DFT results

When the (100) surface of In3Al2AsSb4 in C2 (19.8 Å film) is calculated with LDA (remark: doubtful: it includes the strain energy of another functional's geometry), the surface energy γ is 0.8 J m-2.

When Sc$_5$PBi$_3$As in Imm2 is calculated with r²SCAN, the calculated bandgap energy is 0.0 eV.

In experiments on undoped TaNO (P21/c), the band gap is 2.29 eV. We ran r²SCAN on a neutral vacant Ta site in δ-TaNO (periodic cell with 30 atoms) and found that its calculated max. energy gap near E$_F$ is 1.014 eV and its calculated ε(lowest unoccupied) − ε(highest occupied) is 1.014 eV.

When Cu$_4$Zn$_2$SnGeSe$_8$ in Amm2 is calculated with PBEsol, the R(589 nm) is 29.04 %, the n(589 nm) is 3.135, the optical extinction coefficient at a wavelength of 589 nm is 0.756, the n(193 nm) is 1.974 and the optical extinction coefficient at a wavelength of 193 nm is 2.147.

We ran PBEsol on CaPd$_4$Bi$_2$ intermetallic in P4$_2$/mnm and found that its bulk modulus B is 102 GPa.

We ran optB86b-vdW on MgPb3Sn2Te6 in P-1 and found that its calculated max. energy gap near E$_F$ is 0.599 eV and its calculated ε(lowest unoccupied) − ε(highest occupied) is 0.599 eV.

When a neutral native Ca interstitial in Cs$_2$CaH$_4$ (cesium calcium hydride) in I4/mmm (periodic cell with 35 atoms) is calculated with HSE06 (remark: doubtful: the moment doesn't fit the electron count, so bands are partly filled on this k-mesh), the calculated max. energy gap near E$_F$ is 3.555 eV, the calculated ε(lowest unoccupied) − ε(highest occupied) is 0.000 eV, the net spin magnetic moment per cell is 1 μB and the maximum site-projected spin moment is 0.131 μB.

We ran r²SCAN+SOC on neutral Sn on the Au site (next to 1 Au, 1 In and 6 Sn) in PdAu$_3$In$_3$Sn$_3$ intermetallic in P3m1 (relative to the pure elements, supercell of 30 atoms) (remark: doubtful: it includes the strain energy of another functional's geometry) and found that its formation energy is 1.0 eV.

We ran r²SCAN on a (100) slab of Sc$_3$SiSe in P2$_1$/m (14.9 Å thick film) and found that its work function φ is 3.0 eV.

We ran PBEsol on Re substituting for Ge (site 1 of 3) in CaGe$_2$O$_5$ in P$\bar{1}$ (substitution level 1/8) and found that its substitution energy E$_{sub}$ is 1.9 eV.

We ran optPBE-vdW on a slab model of the (001) surface of SrZn intermetallic (about 12 Å thick, with silicon in place of the outermost zinc) (remark: doubtful: the cells may differ in a second way, such as a distortion that only some of them made, so their differences needn't come from the stated change) and found that its work function φ is 2.6 eV.

When Ag3AuAl4O8 in Imm2 is calculated with r²SCAN, the cell volume per atom is 11 A^3/atom.

We ran PET-OMAD-S (machine-learned potential) on a neutral Mo vacancy (site 3 of 3) in W2Mo3AlN6 in P3m1 (48-atom cell, from the pure elements) and found that its formation energy is 3.0 eV.

When a (100) slab of HfMn$_2$P$_2$ (hafnium manganese phosphide) in I4/mmm (3.8 Å thick film) is calculated with HSE06, the work function φ is 4.5 eV.

When the (10-10) surface of MoPd5 in P-62m (8.3 Å film) is calculated with PET-OMAD-S (machine-learned potential), the surface energy γ is 1.9 J m-2.

When a (0001) film of RuIr2Co2 (about 10 Å thick (on the ordered crystal's own axes)) is calculated with PBEsol, the work function φ is 5.5 eV.

When a neutral palladium-on-nickel antisite defect in Ni₂PdIrSi₂ in No. 99 (24 atoms/cell) is calculated with MS1, the near-Fermi-level density of states (DOS, window half-width ≈ 0.4 eV) is 0.379 states/eV per atom.

We ran PBEsol on P substituting for S (next to 2 Sn and 1 Zr) in a sheet of ZrSnS$_2$Te$_2$ (substitution level 1/12) (remark: doubtful) and found that its work function φ is 5.5 eV.

When a (110) slab of FeCoPt intermetallic in I4mm (5.7 Å thick film) is calculated with HSEsol (remark: doubtful: the cells may be in different spin or electronic states, so their differences needn't come from the stated change), the net spin moment is 1.9 Bohr magnetons per atom.

We ran LDA on a neutral vacant Cu site (site 4 of 4) in Cu$_3$P (copper phosphide) in P6$_3$cm (periodic cell with 24 atoms) and found that its near-Fermi-level density of states (DOS, window half-width ≈ 0.4 eV) is 0.170 states/eV per atom.

We ran r²SCAN on a (110) slab of HfZrAg intermetallic in I4mm (9.0 Å thick film) and found that its surface energy γ is 1.9 J m-2.

We ran r²SCAN+D3(BJ) on a neutral vacant Se site (site 1 of 3) in HfSn$_2$Se$_6$ (hafnium tin selenide) in P$\bar{3}$m1 (periodic cell with 36 atoms) (remark: doubtful: the moment doesn't fit the electron count, so bands are partly filled on this k-mesh) and found that its net spin magnetic moment per cell is 1.237 μB and its maximum site-projected spin moment is 0.139 μB.

We ran HSE06 on Au substituting for Si (4-fold site) in Pt$_2$Si$_3$ (platinum silicide) in P6$_3$/mmc (substitution level 1/18) and found that its near-Fermi-level density of states (DOS, window half-width ≈ 0.4 eV) is 0.221 states/eV per atom.

When ZnSnPSb in Cc is calculated with TM (remark: doubtful: it includes the strain energy of another functional's geometry), the E$_{form}$ is 0.0 eV/atom.